DFT results

When Se at the Te position (Se(Te)) in hexagonal Sc₆CrTe₂ (space group #189) (1/6 substitution) is calculated with DFT (LDA), the density of states within about 0.4 eV of the Fermi energy is 0.835 states/eV per atom.

We ran hybrid DFT (HSE06) on a (10-10)-oriented surface of hexagonal ScPtNiGa (space group #186) (3.6 Å thick film) (remark: doubtful: it includes the strain energy of another functional's geometry) and found that its surface energy σ is 2.05 J m⁻².

When KGeH3 (space group P21/m) is calculated with DFT-PBEsol, the relative permittivity ε_r (electronic contribution, averaged over directions) is 4.164 and the zero-frequency electronic refractive index (directional average) is 2.041.

When a neutral O interstitial in AgFeS2O8 (space group C2/m) (36-atom cell, from the pure elements) is calculated with hybrid DFT (HSE06) (remark: not the ground state), the ΔE_f is 2.10 eV.